Computed values

| compound | case | theory | remark | result |
|---|---|---|---|---|
| gaseous NiOF | name: fluorooxonickel | G0W0@ωB97X-D3(BJ)//ωB97X-D3(BJ) | not checked against measurements | negative of the energy of occupied level 7 relative to vacuum, counted from the highest, degenerate levels grouped 12.7 eV; negative of the energy of occupied level 8 relative to vacuum, counted from the highest, degenerate levels grouped 13.1 eV; negative of the energy of occupied level 9 relative to vacuum, counted from the highest, degenerate levels grouped 13.8 eV; negative of the energy of occupied level 10 relative to vacuum, counted from the highest, degenerate levels grouped 14.1 eV; negative of the energy of occupied level 11 relative to vacuum, counted from the highest, degenerate levels grouped 14.3 eV; negative of the energy of occupied level 12 relative to vacuum, counted from the highest, degenerate levels grouped 14.4 eV |
| gaseous AsCl2Br | name: bromodichloroarsine | G0W0@ωB97X-D3(BJ)//ωB97X-D3(BJ) | - | negative of the energy of occupied level 7 relative to vacuum, counted from the highest, degenerate levels grouped 14.7 eV; negative of the energy of occupied level 8 relative to vacuum, counted from the highest, degenerate levels grouped 19.7 eV |
| gaseous BCl(NH2)2 | name: diaminochloroborane | G0W0@ωB97X-D3(BJ)//ωB97X-D3(BJ) | - | negative of the energy of occupied level 7 relative to vacuum, counted from the highest, degenerate levels grouped 17.4 eV; negative of the energy of occupied level 8 relative to vacuum, counted from the highest, degenerate levels grouped 17.8 eV; negative of the energy of occupied level 9 relative to vacuum, counted from the highest, degenerate levels grouped 18.2 eV |
| gaseous B(SiMe3)Cl2 | name: dichloro(trimethylsilyl)borane | G0W0@ωB97X-D3(BJ)//ωB97X-D3(BJ) | - | negative of the energy of occupied level 7 relative to vacuum, counted from the highest, degenerate levels grouped 14.0 eV; negative of the energy of occupied level 8 relative to vacuum, counted from the highest, degenerate levels grouped 14.5 eV; negative of the energy of occupied level 9 relative to vacuum, counted from the highest, degenerate levels grouped 14.7 eV; negative of the energy of occupied level 10 relative to vacuum, counted from the highest, degenerate levels grouped 14.8 eV; negative of the energy of occupied level 11 relative to vacuum, counted from the highest, degenerate levels grouped 15.8 eV; negative of the energy of occupied level 12 relative to vacuum, counted from the highest, degenerate levels grouped 17.4 eV |
| gaseous VO(OMe)2 | name: dimethoxooxovanadium | G0W0@ωB97X-D3(BJ)//ωB97X-D3(BJ) | not checked against measurements | negative of the energy of occupied level 7 relative to vacuum, counted from the highest, degenerate levels grouped 12.4 eV; negative of the energy of occupied level 8 relative to vacuum, counted from the highest, degenerate levels grouped 12.8 eV; negative of the energy of occupied level 9 relative to vacuum, counted from the highest, degenerate levels grouped 15.5 eV; negative of the energy of occupied level 10 relative to vacuum, counted from the highest, degenerate levels grouped 15.6 eV; negative of the energy of occupied level 11 relative to vacuum, counted from the highest, degenerate levels grouped 15.7 eV; negative of the energy of occupied level 12 relative to vacuum, counted from the highest, degenerate levels grouped 15.8 eV |
| gaseous RuCl(CO) | name: carbonylchlororuthenium | G0W0@ωB97X-D3(BJ)//ωB97X-D3(BJ) | not checked against measurements; a ground state's spin is unsure | negative of the energy of occupied level 7 relative to vacuum, counted from the highest, degenerate levels grouped 11.9 eV; negative of the energy of occupied level 8 relative to vacuum, counted from the highest, degenerate levels grouped 12.3 eV; negative of the energy of occupied level 9 relative to vacuum, counted from the highest, degenerate levels grouped 16.6 eV; negative of the energy of occupied level 10 relative to vacuum, counted from the highest, degenerate levels grouped 16.7 eV; negative of the energy of occupied level 11 relative to vacuum, counted from the highest, degenerate levels grouped 19.7 eV; negative of the energy of occupied level 12 relative to vacuum, counted from the highest, degenerate levels grouped 23.3 eV |
| gaseous SiH(NH2)3 | name: triaminosilane | G0W0@ωB97X-D3(BJ)//ωB97X-D3(BJ) | - | negative of the energy of occupied level 7 relative to vacuum, counted from the highest, degenerate levels grouped 16.3 eV; negative of the energy of occupied level 8 relative to vacuum, counted from the highest, degenerate levels grouped 16.9 eV; negative of the energy of occupied level 9 relative to vacuum, counted from the highest, degenerate levels grouped 17.9 eV |
| gaseous Pt(CO)2(NMe3) | name: dicarbonyl(trimethylamine)platinum | G0W0@ωB97X-D3(BJ)//ωB97X-D3(BJ) | not checked against measurements | negative of the energy of occupied level 7 relative to vacuum, counted from the highest, degenerate levels grouped 13.7 eV; negative of the energy of occupied level 8 relative to vacuum, counted from the highest, degenerate levels grouped 14.1 eV; negative of the energy of occupied level 9 relative to vacuum, counted from the highest, degenerate levels grouped 14.8 eV; negative of the energy of occupied level 10 relative to vacuum, counted from the highest, degenerate levels grouped 14.8 eV; negative of the energy of occupied level 11 relative to vacuum, counted from the highest, degenerate levels grouped 15.1 eV; negative of the energy of occupied level 12 relative to vacuum, counted from the highest, degenerate levels grouped 16.1 eV |
| gaseous GeCl2Br2 | name: dibromodichlorogermane | G0W0@ωB97X-D3(BJ)//ωB97X-D3(BJ) | - | negative of the energy of occupied level 7 relative to vacuum, counted from the highest, degenerate levels grouped 14.4 eV; negative of the energy of occupied level 8 relative to vacuum, counted from the highest, degenerate levels grouped 14.6 eV; negative of the energy of occupied level 9 relative to vacuum, counted from the highest, degenerate levels grouped 18.3 eV |
| gaseous EtNH2 | name: ethylamine | G0W0@ωB97X-D3(BJ)//ωB97X-D3(BJ) | - | negative of the energy of occupied level 7 relative to vacuum, counted from the highest, degenerate levels grouped 17.3 eV |
| gaseous MoFCl | name: chlorofluoromolybdenum | G0W0@ωB97X-D3(BJ)//ωB97X-D3(BJ) | not checked against measurements | negative of the energy of occupied level 7 relative to vacuum, counted from the highest, degenerate levels grouped 12.7 eV; negative of the energy of occupied level 8 relative to vacuum, counted from the highest, degenerate levels grouped 13.0 eV; negative of the energy of occupied level 9 relative to vacuum, counted from the highest, degenerate levels grouped 14.5 eV; negative of the energy of occupied level 10 relative to vacuum, counted from the highest, degenerate levels grouped 15.0 eV; negative of the energy of occupied level 11 relative to vacuum, counted from the highest, degenerate levels grouped 15.4 eV; negative of the energy of occupied level 12 relative to vacuum, counted from the highest, degenerate levels grouped 24.3 eV |
| gaseous NbCl4(OSiMe3) | name: tetrachloro(trimethylsiloxo)niobium | G0W0@ωB97X-D3(BJ)//ωB97X-D3(BJ) | not checked against measurements | negative of the energy of occupied level 7 relative to vacuum, counted from the highest, degenerate levels grouped 12.7 eV; negative of the energy of occupied level 8 relative to vacuum, counted from the highest, degenerate levels grouped 12.9 eV; negative of the energy of occupied level 9 relative to vacuum, counted from the highest, degenerate levels grouped 13.5 eV; negative of the energy of occupied level 10 relative to vacuum, counted from the highest, degenerate levels grouped 14.0 eV; negative of the energy of occupied level 11 relative to vacuum, counted from the highest, degenerate levels grouped 14.1 eV; negative of the energy of occupied level 12 relative to vacuum, counted from the highest, degenerate levels grouped 14.1 eV |
| gaseous AlCpCl | name: chloro(cyclopentadienyl)aluminium | G0W0@ωB97X-D3(BJ)//ωB97X-D3(BJ) | not checked against measurements | negative of the energy of occupied level 7 relative to vacuum, counted from the highest, degenerate levels grouped 13.8 eV; negative of the energy of occupied level 8 relative to vacuum, counted from the highest, degenerate levels grouped 14.5 eV; negative of the energy of occupied level 9 relative to vacuum, counted from the highest, degenerate levels grouped 15.1 eV; negative of the energy of occupied level 10 relative to vacuum, counted from the highest, degenerate levels grouped 18.3 eV; negative of the energy of occupied level 11 relative to vacuum, counted from the highest, degenerate levels grouped 18.7 eV; negative of the energy of occupied level 12 relative to vacuum, counted from the highest, degenerate levels grouped 23.2 eV |
| gaseous CrO2(NH2)2 | name: diamidodioxochromium | G0W0@ωB97X-D3(BJ)//ωB97X-D3(BJ) | not checked against measurements; a structure keeps a stray imaginary mode | negative of the energy of occupied level 7 relative to vacuum, counted from the highest, degenerate levels grouped 14.1 eV; negative of the energy of occupied level 8 relative to vacuum, counted from the highest, degenerate levels grouped 14.5 eV; negative of the energy of occupied level 9 relative to vacuum, counted from the highest, degenerate levels grouped 14.8 eV; negative of the energy of occupied level 10 relative to vacuum, counted from the highest, degenerate levels grouped 17.2 eV; negative of the energy of occupied level 11 relative to vacuum, counted from the highest, degenerate levels grouped 26.6 eV; negative of the energy of occupied level 12 relative to vacuum, counted from the highest, degenerate levels grouped 28.5 eV |